Calculated properties

Compound & Space group & Method & Result & experiment \\
\hline
HgCr2O4 & Fd-3m, No. 227 & r2SCAN+rVV10 & formation energy -1.89 eV/atom & - \\
BaBOF3 & P4_12_12, No. 92 & r2SCAN meta-GGA & formation energy -3.56 eV/atom & - \\
GdHfN2 & R-3m, No. 166 & r2SCAN meta-GGA & magnetic moment 0.00 μB/atom & - \\
LaLuO3 & C2/m, No. 12 & HSE06 hybrid DFT & magnetic moment 0.00 μB/atom & - \\
KH2PO4 & Fdd2, No. 43 & HSE06 hybrid DFT & theoretical band gap 7.42 eV & KH2PO4 (I-42d): band gap = 7.0 eV (298 K) \\
cubic ZrO2 & - & DFT (PBE) & magnetic moment 0.00 μB/atom & - \\
LiBO2 & R-3m, No. 166 & r2SCAN meta-GGA & density 3.39 g/cm³; energy above competing phases 768 meV/atom; cohesive energy 5.16 eV/atom & LiBO2 (phase not stated): density = 2.18 g/cm³ (298 K, monoclinic) \\
LuIrBe & P6_3/mmc, No. 194 & PBEsol, Reuss's bound at 300 K & Reuss bulk modulus at 300 K by PBEsol 122.1 GPa & - \\